- B6NP4As (P3m1): PET-MAD-S 1.6 (machine-learned potential) lowest optical phonon at the zone centre (negative if imaginary) 106.9 cm⁻¹
- HgInAsS (R3m): PET-MAD-S 1.6 (machine-learned potential) lowest optical phonon at the zone centre (negative if imaginary) 24.02 cm⁻¹
- AuP3O8 (C2/m): DFT-PBEsol lowest optical phonon at the zone centre (negative if imaginary) -95.44 cm⁻¹, mean electronic relative permittivity 2.973, reflectance at 589 nm 8.221 %, refractive index at 589 nm 1.804, extinction coefficient at 589 nm 0.000, refractive index at 193 nm 2.232
- Ga3In2SbN3As3 (P31m): MACE-MPA-0 (machine-learned potential) lowest optical phonon at the zone centre (negative if imaginary) -116.2 cm⁻¹